Simulation summary

r²SCAN run on tetragonal SnIr2SrAs (P4/nmm) finished: net magnetization = 0.00 μB/atom
r²SCAN run on LaPdGa (I41md) finished: net magnetization = 0.00 μB/atom
r²SCAN run on B4H4S6 (P1) finished: net magnetization = 0.00 μB/atom
r2SCAN+U run on triclinic Mo3MnK4O12 (P-1) finished: net magnetization = 0.00 μB/atom
r²SCAN run on monoclinic Sr2PO3F3 (Cc) finished: net magnetization = 0.00 μB/atom
GGA-PBEsol run on orthorhombic GaNi4Si (Pmn2_1) finished: net magnetization = 0.00 μB/atom
r2SCAN+U run on Li2FeSiO4 (I212121) finished: net magnetization = 0.00 μB/atom
r2SCAN+U run on monoclinic IrNiCa2O6 (P2_1/c) finished: net magnetization = 0.00 μB/atom